Calculated properties

| Crystal | Space group | Case | Functional | Surface energy γ [J/m2] |
|---|---|---|---|---|
| monoclinic Ga2Na2S3 | C2/m | (110) facet | r2SCAN+rVV10 | 0.66 |